Crystal  Theory  Theoretical density [g/cc]  Energy relative to the most stable decomposition products [meV atom⁻¹]  Cohesive energy (E_coh) [eV per atom]  DOS at the Fermi level [per eV per atom]
Heusler SnNi2Li  GGA-PBE  7.44  -4  3.84  0.61